PBEsol run on WTiIr2O8 in Cmm2, +1% biaxial strain in the (100) plane, other dimensions held finished: energy relative to the unstrained structure = 3.781 meV per atom, mean in-plane stress σ_∥ (positive = tensile) = 5.935 GPa
EAM (force field) run on σ-Ta2Al in P42/mnm, +0.5% uniaxial strain along [100] finished: energy relative to the unstrained structure = 0.211 meV per atom, uniaxial stress (tension positive) = 0.744 GPa